Calculated properties

Formula	Case	Functional	Remark	Integrated IR absorption intensity per cell, polarised along the surface normal [km/mol]
α-cristobalite SiO$_{2}$(101) slab bearing 4.9 single silanols (≡Si-OH) per square nanometer of surface	band of the Si-O stretch of OH bonded to Si (mixed with the bend of OH bonded to Si; motion of the slab's own bonds; the lower in wavenumber of 2 such; one mode per cell) at the reacting site before the step Ga-O-H* + HfCl4 → Ga-O-HfCl3* + HCl (earlier: GaMe3 binds at O-H and loses Me as CH4, then H2O replaces the grafted group's Me with OH, releasing CH4 (twice)), 1.6 nm² cell	r2SCAN+rVV10	not checked against measurements	34